* orthorhombic Ga2Al2As3Sb (space group Amm2): DD-PBE0 computed smallest valence-to-conduction band gap at the same k-point 0.626 eV
* Ga7N2P5 (space group R3m): HISS computed smallest valence-to-conduction band gap at the same k-point 0.376 eV
* tetragonal CdZnGeSe4 (space group I-4), uniaxial strain ∥ [100]: -2.4%: optB88-vdW computed smallest valence-to-conduction band gap at the same k-point 0.817 eV
* monoclinic Sc4GeO8 (space group C2/m): HSE06 computed smallest valence-to-conduction band gap at the same k-point 5.383 eV
* monoclinic niobium(V) oxide (space group C2/m), uniaxial strain ∥ [001]: +2%: HSE06 computed smallest valence-to-conduction band gap at the same k-point 4.177 eV [experimental value: unstrained Nb2O5 (orthorhombic, Pbam): band gap 3.5 eV]
* sinoite (disilicon dinitride oxide): r2SCAN0 computed smallest valence-to-conduction band gap at the same k-point 7.643 eV
* monoclinic Ba4Au2AsP (space group P2/m): r2SCAN computed smallest valence-to-conduction band gap at the same k-point 0.802 eV
* rhombohedral InGa3P4 (space group R3m): CAM-B3LYP computed smallest valence-to-conduction band gap at the same k-point 4.448 eV